r2SCAN run on amorphous Ga-Zn oxide (Ga:Zn = 1:1), O atom (bonded to 3 Ga; 2.89 Å from the defect) at an O vacancy holding two H (charge +2; as one H on metal and a hydroxyl; the missing O was bonded to 2 Ga and 1 Zn; nearest metals Zn at 1.7 Å, Ga at 1.8 Å, Ga at 3.0 Å, Ga at 3.1 Å and Ga at 3.6 Å) (remark: not checked against measurements; a learned potential made the glass; includes a lasting rearrangement of the glass; without the cell's charged background, about 0.2 eV higher per unit of positive charge; with the core hole its sign may differ) finished: initial-state O 1s core-level binding energy shift relative to the O average in the defect-free film = 0.53 eV, O 1s binding energy shift in the initial-state approximation, relative to the same atom without the defect = 0.17 eV